Simulation summary

Compound	Method	Interfacial energy [J/m^2]
NiSb2/AlGaN2(0001) contact	r2SCAN	1.47
Ga on BP(001)	r2SCAN	0.92
ScCo/3C-SiC(110) contact	r2SCAN	1.02
Y2Au/SiGe(001) contact	r2SCAN	-0.75